Computed values

LAK ΔSCF on r2SCAN geometries predicts that an added O atom (bonded to 4 Ti at 1.90 to 2.01 Å; 2.6 Å into the electrode from the electrode's outer plane that the polarization points towards) at interstitial O (2.6 Å into the electrode from the electrode's outer plane that the polarization points towards) in a stack of orthorhombic Hf0.5Zr0.5O2 between TiN(111) electrodes (remark: atoms' shifts narrowly missed their lab check; one small model of the interface; a lower structure may be missing; the stack's own moments are left out; the shift's zero is unsure by a few tenths of an eV; includes this model's interface dipole) has a core-level O 1s binding-energy shift (relative to the mean line 3 to 5.5 Å from the metal in the orthorhombic Hf0.5Zr0.5O2 without the defect) of -1.35 eV.

r2SCAN ΔSCF gives a Sc dopant on a Mg site in B1 MgO (charge +1, atom: O with 1 Sc at 2.10 Å and 5 Mg at 2.12 to 2.14 Å, 2.1 Å from the defect) (remark: such values missed their lab check) a core-level O 1s binding-energy shift (relative to the perfect crystal) of 0.68 eV, an initial-state part of the O 1s shift (relative to the perfect crystal) of 0.90 eV and a final-state (screening) part of the O 1s shift (relative to the perfect crystal) of -0.22 eV.

LAK ΔSCF on r2SCAN geometries gives an O atom (of a hydroxyl; neighbours Ga at 1.91 Å (which has 4 O), Ga at 2.03 Å (5 O); H at 1.005 Å; 1.0 Å from the defect) at interstitial H (charge -1; as a hydroxyl; nearest metals Ga at 2.5 Å, Ga at 2.5 Å, Ga at 2.6 Å, Ga at 2.6 Å and Ga at 2.9 Å) in amorphous In-Ga-O with In:Ga = 1:5 (remark: a learned potential made the glass; metals trap two of the electrons, and in HSE06 such forms are almost never as stable as charge +1; includes a lasting rearrangement of the glass; without the cell's charged background, about 0.2 eV higher per unit of positive charge) a core-level O 1s binding-energy shift (relative to its element's mean in the defect-free film) of 1.30 eV.

HSE06 ΔSCF gives an O atom (bonded to 2 Ge at 1.75 Å with an angle of 123°; 3.7 Å from the defect's centre; 1.8 Å into the amorphous GeO2 from the interface) at a Ge dangling bond (backed by three Ge) (charge 0; spin moment 1 μB; at the interface) in a stack of atomistic model 2 of GeO2 on the (001) surface of germanium (remark: atoms' shifts narrowly missed their lab check; one small model of the interface; the mean of any spin-split line) a core-level O 1s binding-energy shift (relative to the same atom without the defect) of -0.12 eV.

LAK ΔSCF on r2SCAN geometries gives an O atom (of a hydroxyl; neighbours In at 2.25 Å (which has 5 O), In at 2.28 Å (6 O), In at 2.36 Å (7 O); H at 1.013 Å; 1.01 Å from the defect) at interstitial H (charge -1; as a hydroxyl; nearest metals In at 2.5 Å, In at 2.5 Å, In at 2.6 Å, In at 2.8 Å and In at 3.2 Å) in amorphous In-Ga-O with In:Ga = 3:1 (remark: a learned potential made the glass; metals trap two of the electrons, and in HSE06 such forms are almost never as stable as charge +1; includes a lasting rearrangement of the glass; without the cell's charged background, about 0.2 eV higher per unit of positive charge) a core-level O 1s binding-energy shift (relative to its element's mean in the defect-free film) of 0.61 eV.

HSE06 ΔSCF on r2SCAN+rVV10 geometries gives an O atom (in C7H9O2Si; bonded to C and Si; accepting an H bond from O) of the adsorbed product of the step O-SiPh(OMe)2* + H2O → O-SiPh(OH)(OMe)* + MeOH (earlier: SiPh(OMe)3 binds at O-H and loses OMe as MeOH) on α-cristobalite SiO2(101) surface with 4.9 single silanol groups per nm² (adsorption density 0.61 nm⁻²) (remark: not checked against measurements; the product may have lower forms) a core-level O 1s binding-energy shift (relative to O bonded to C and Si in gaseous SiPh(OMe)3) of 0.21 eV.

LAK ΔSCF on r2SCAN geometries gives an O atom (of a hydroxyl; neighbours Zn at 1.94 Å (which has 4 O), Zn at 2.05 Å (4 O), Zn at 2.25 Å (3 O); H at 0.969 Å; 0.97 Å from the defect) at interstitial H (charge -1; as a hydroxyl; nearest metals Zn at 2.3 Å, Zn at 2.4 Å, Zn at 2.4 Å, Zn at 2.7 Å and Ga at 2.9 Å) in amorphous Ga-Zn-O with Ga:Zn = 1:2 (remark: a learned potential made the glass; it may ionize in a larger cell; metals trap two of the electrons, and in HSE06 such forms are almost never as stable as charge +1; includes a lasting rearrangement of the glass; without the cell's charged background, about 0.2 eV higher per unit of positive charge) a core-level O 1s binding-energy shift (relative to its element's mean in the defect-free film) of 1.46 eV.

r2SCAN ΔSCF predicts that the Si-F pair (Si_Hf–F_O) in hafnon (HfSiO4) (charge +1, atom: O with 2 Si at 1.67 to 1.70 Å and 1 Hf at 2.20 Å, 1.7 Å from the defect) (remark: such values missed their lab check) has a core-level O 1s binding-energy shift (relative to the perfect crystal) of 1.78 eV, an initial-state part of the O 1s shift (relative to the perfect crystal) of 1.41 eV and a final-state (screening) part of the O 1s shift (relative to the perfect crystal) of 0.37 eV.

HSE06 ΔSCF on HSE06+D3(BJ) geometries predicts that an O atom (bonded to 3 Hf at 1.99 to 2.18 Å; 3.2 Å from the defect's centre; 6.3 Å into the amorphous HfO2 from the other interface) at an O vacancy (charge +2; 6.4 Å into the amorphous HfO2 from the interface) in a stack of amorphous HfO2 on single-layer WSe2 (remark: atoms' shifts narrowly missed their lab check; one small model of the interface; includes a wider rearrangement of the stack; an unsure alignment; atoms move off their sites; the defect has rebonded away from its first site) has a core-level O 1s binding-energy shift (relative to the same atom without the defect) of 0.52 eV.

r2SCAN ΔSCF predicts that an O atom (neighbours Ga at 1.86 Å (which has 4 O), Zn at 1.89 Å (4 O), Zn at 2.02 Å (4 O); 3.76 Å from the defect) at an O vacancy holding one H (charge -1; as H on metal; the missing O was bonded to 2 In and 1 Ga; nearest metals Ga at 2.0 Å, In at 2.4 Å, In at 2.4 Å, Zn at 3.1 Å and Ga at 3.1 Å) in In-Ga-Zn oxide (amorphous, 2:1:3 metal atomic ratio) (remark: not checked against measurements; a learned potential made the glass; it may ionize in a larger cell; metals trap two of the electrons, and in HSE06 such forms are almost never as stable as charge +1; includes a lasting rearrangement of the glass; without the cell's charged background, about 0.2 eV higher per unit of positive charge) has a core-level O 1s binding-energy shift (relative to its element's mean in the defect-free film) of -0.09 eV.

HSE06 ΔSCF predicts that an O atom (bonded to 2 Si at 1.60 to 1.67 Å with an angle of 156°; 3.5 Å from the defect's centre; 0.4 Å into the amorphous SiO2 from the interface) at a Si dangling bond (backed by three Si) (charge -1; 0.5 Å into the Si from the interface) in a stack of SiO2 on Si(001) (remark: atoms' shifts narrowly missed their lab check; one small model of the interface) has a core-level O 1s binding-energy shift (relative to the mean line inside the amorphous SiO2 without the defect) of -1.64 eV.

r2SCAN ΔSCF gives an O atom (neighbours In at 2.11 Å (which has 5 O), In at 2.16 Å (5 O), In at 2.26 Å (5 O), In at 2.52 Å (6 O)) in In-Ga-Zn oxide (amorphous, 3:1:1 metal atomic ratio) (undefected host, quenched structure no. 8) (remark: not checked against measurements; a learned potential made the glass) a core-level O 1s binding-energy shift (relative to its element's mean in the defect-free film) of -0.02 eV.

PBEsol ΔSCF on r2SCAN+rVV10 geometries predicts that an O atom (in Cl3OW; bonded to W) of reacted WOCl4 (split into Cl3OW (on Ir and O) and Cl (on Ir)) on Ir(111), with a quarter layer of O in fcc hollows (2×2) (coverage 0.98 per nm²) (remark: not checked against measurements; other products may be lower) has a core-level O 1s binding-energy shift (relative to O bonded to W in gaseous WOCl4, after adding the adsorbate-free surface's work function) of -2.68 eV.

HSE06 ΔSCF on r2SCAN+rVV10 geometries predicts that an O atom (bonded to H and C; donating an H bond to O) of intact adsorbed HCOOH on pristine (10-10)-oriented slab of wurtzite-phase ZnO (adsorption density 0.75 nm⁻²) (remark: not checked against measurements; at best metastable, as a reacted form is lower) has a core-level O 1s binding-energy shift (relative to O bonded to H and C in gaseous HCOOH) of -2.80 eV.

r2SCAN ΔSCF on r2SCAN+rVV10 geometries predicts that an O atom (bonded to H and C; donating an H bond to O) of intact adsorbed hexafluoroacetylacetone (enol) on pristine p(2×2)-reconstructed Ge(100) with buckled dimers (adsorption density 0.78 nm⁻²) (remark: not checked against measurements) has a core-level O 1s binding-energy shift (relative to O bonded to H and C in gaseous Hhfac) of -3.16 eV, an initial-state part of the O 1s shift (relative to O bonded to H and C in gaseous Hhfac) of -1.41 eV and a final-state (screening) part of the O 1s shift (relative to O bonded to H and C in gaseous Hhfac) of -1.75 eV.

PBEsol ΔSCF on r2SCAN geometries gives an O atom (bonded to 1 Si at 1.64 Å and 2 W at 2.05 to 2.24 Å; 2.1 Å from the defect's centre; 1.3 Å outside the electrode's outer plane) at a W vacancy (in the electrode's outer plane) in a stack of metal-insulator-metal stack (amorphous SiO2, W(110) electrodes, O excess of 1.8 atoms/nm²) (remark: atoms' shifts narrowly missed their lab check; one small model of the interface; the stack has a lower, rebuilt form) a core-level O 1s binding-energy shift (relative to the same atom without the defect) of -0.48 eV, an initial-state part of the O 1s shift (relative to the same atom without the defect) of -0.59 eV and a final-state (screening) part of the O 1s shift (relative to the same atom without the defect) of 0.11 eV.